At the r²SCAN level, an O atom (bonded to 1 In and 2 Ga; 2.74 Å from the defect) at an O vacancy holding one H (charge +1; as H on metal; the missing O was bonded to 2 Ga and 1 Zn; nearest metals Ga at 1.8 Å, Zn at 2.0 Å, Ga at 2.7 Å, Zn at 3.1 Å and Zn at 3.6 Å) in InGaZnO4 (amorphous, low density, 5.24 g/cm³) (remark: such values missed their lab check; a learned potential made the glass) shows a ¹⁷O quadrupolar coupling constant C_Q of 5.14 MHz and an asymmetry parameter η of the electric field gradient tensor of 0.38.

According to HSE06 on r2SCAN geometries, an O atom (bonded to 1 In, 1 Ga and 2 Zn; 3.59 Å from the defect) at an O vacancy holding two H (charge 0; as two H on metals; the missing O was bonded to 1 In, 1 Ga and 2 Zn; nearest metals Ga at 1.8 Å, Zn at 1.8 Å, Zn at 2.5 Å, In at 2.9 Å and Zn at 3.5 Å) in amorphous indium gallium zinc oxide with an atomic ratio of In:Ga:Zn = 1:3:6 (remark: such values missed their lab check; a learned potential made the glass; includes a lasting rearrangement of the glass) has a ¹⁷O quadrupolar coupling constant C_Q of 3.28 MHz.

At the LAK on r2SCAN geometries level, an O atom (bonded to 2 Ga and 2 Zn; 2.86 Å from the defect) at an O vacancy holding two H (charge +2; as one H on metal and a hydroxyl; the missing O was bonded to 1 In, 2 Ga and 1 Zn; nearest metals Ga at 1.7 Å, Ga at 2.2 Å, In at 2.4 Å, Zn at 2.5 Å and Zn at 3.6 Å) in amorphous indium gallium zinc oxide with an atomic ratio of In:Ga:Zn = 1:2:1 (remark: such values missed their lab check; a learned potential made the glass) shows a ¹⁷O quadrupolar coupling constant C_Q of 3.38 MHz.

At the LAK on r2SCAN geometries level, an O atom (bonded to 2 In and 2 Zn; to 1 In and 2 Zn without the defect; 3.28 Å from the defect) at an O vacancy (charge +2; the missing O was bonded to 1 In, 1 Ga and 2 Zn; nearest metals Zn at 1.8 Å, In at 2.3 Å, Zn at 2.5 Å, Zn at 3.0 Å and Ga at 3.1 Å) in amorphous In-Ga-Zn oxide (In:Ga:Zn = 1:1:2) (remark: such values missed their lab check; a learned potential made the glass; includes a lasting rearrangement of the glass) shows a ¹⁷O quadrupolar coupling constant C_Q of 1.83 MHz.